Simulation summary

Ta2NbMo8 in C2/m, (001) surface, 6.8 Å film by DFT (PBEsol) → DOS near EF (about ±0.2 eV) 1.010 states/eV per atom
Sr2Pd2In3 in C2/m, monoclinic by r2SCAN+D3(BJ)-ATM → DOS near EF (about ±0.2 eV) 0.459 states/eV per atom
NbNiAl2 in P4/mmm, tetragonal by BLYP → DOS near EF (about ±0.2 eV) 0.440 states/eV per atom, Fermi-surface average of vF 4.363 10⁵ m/s
Nb2WSi2 in P4/mbm, tetragonal, (100) face, 13.1 Å film by MS-PBEl → DOS near EF (about ±0.2 eV) 0.462 states/eV per atom
BaZn2InSn, (100) slab, about 9 Å thick (on the ordered crystal's own axes), with Tl for the outermost In by DFT (PBEsol) (remark: doubtful) → DOS near EF (about ±0.2 eV) 0.446 states/eV per atom
Mg2Sc2Ag3 in R-3m, rhombohedral, (0001) face, 7.1 Å film by DFT (PBEsol) → DOS near EF (about ±0.2 eV) 0.719 states/eV per atom
SrPdSb, (11-20) slab, about 9 Å thick (on the ordered crystal's own axes), with P for the outermost Sb by hybrid DFT (HSE06) → DOS near EF (about ±0.2 eV) 0.607 states/eV per atom
Pt4Cu3 in I4/mmm, tetragonal, (100) face, 5.4 Å film by DFT (r2SCAN) → DOS near EF (about ±0.2 eV) 0.967 states/eV per atom
RuRh4Al5 in P4/mmm, tetragonal, (110) face, 6.3 Å film by hybrid DFT (HSE06) → DOS near EF (about ±0.2 eV) 0.274 states/eV per atom
HfPdNi in I4mm, tetragonal, (100) face, 8.2 Å film by DFT (PBEsol) → DOS near EF (about ±0.2 eV) 0.550 states/eV per atom
Ba3Sr2Pd in Immm, (100) surface, 8.7 Å film by DFT (PBEsol) → DOS near EF (about ±0.2 eV) 1.018 states/eV per atom
PtAg5, (10-10) slab, about 13 Å thick ({11-20} on the underlying hexagonal axes) by DFT (PBEsol) → DOS near EF (about ±0.2 eV) 0.300 states/eV per atom
Ta4W3 in Cm, monoclinic, (010) face, 6.4 Å film by HSEsol → DOS near EF (about ±0.2 eV) 0.757 states/eV per atom
Nb8In in I4/mmm, tetragonal, (110) face, 13.9 Å film by rMS-RPBEl → DOS near EF (about ±0.2 eV) 1.133 states/eV per atom
SrMg4Ag2 in P42/mnm, (001) surface, 9.1 Å film by vdW-DF-C09 → DOS near EF (about ±0.2 eV) 0.320 states/eV per atom
alpha-zirconium monosilicide in Pnma, orthorhombic by hybrid DFT (HSE06) → DOS near EF (about ±0.2 eV) 0.195 states/eV per atom